Calculated properties

isolated neutral Si–Ga diatomic system, lowest-energy electronic solution found, classical scattering integral over the repulsive part of the pair potential, energy as ECM by scalar-relativistic MP2 (remark: not checked against measurements; less sure, as one determinant describes the pair poorly) → momentum-transfer cross section at 300 eV 1.80 Å², momentum-transfer cross section at 1000 eV 0.921 Å², momentum-transfer cross section at 3000 eV 0.427 Å²
reaction NiCp(NO)* → Ni(NO)* + (Cp)* on Si-terminated NiSi2(111) by rev-vdW-DF2 → transition-state Ni–C bond length for the bond being broken 2.22 angstrom, imaginary frequency of the transition state (magnitude, rigid slab) 54 cm⁻¹, transition-state net Bader charge of the adsorbate -1.14 e, ΔE_ZPE‡ for the forward reaction -0.03 eV
amorphous SiO2 with 4.1 OH/nm², reaction O-[C2H6ClSi]* + Hf(NMe2)4 → O-Hf(NMe2)3* + [C2H6ClSi]NMe2 (Hf(NMe2)4 = tetrakis(dimethylamido)hafnium) at a full inhibitor layer of dichlorodimethylsilane (bound by SiMe2Cl2 + H* → SiC2H6Cl* + HCl; 2.8 per nm²), 1.45 nm² supercell by HSE06-D3(BJ)//r²SCAN+rVV10 (remark: not checked against measurements; one patch of a glass that a learned potential made; the slab has a lower form) → energy change of reaction from isolated reactants to adsorbed products 0.59 eV, reaction energy from the separated reactants to the separated products -0.57 eV
[Al(C2H3O2)(H2O)5]2+ in water, octahedral, singlet, ligand bound by 1 carboxyl O; ligand, in any protonation state: acetate by ωB97M-V/SMD//B3LYP-D4 with no outer waters → Wiberg bond order between aluminum and the coordinated carboxyl oxygen 0.46, lowest Al–OH2 Wiberg bond index 0.35, WBI_max(Al–OH₂) 0.39